An ordered monolayer of the carboxylic acid C7H6O2 (R-COOH → RCOO* + ½ H2, R = phenyl) on adsorbate-free Co(0001) surface (4.76 molecules per nm², 2 per cell) was studied in r2SCAN+rVV10 on rev-vdW-DF2 geometries (remark: not checked against measurements; uncertain by about 0.2 μB), where its adsorption-induced change in the spin magnetic moment of the ferromagnetic slab equals 0.2 μB per molecule.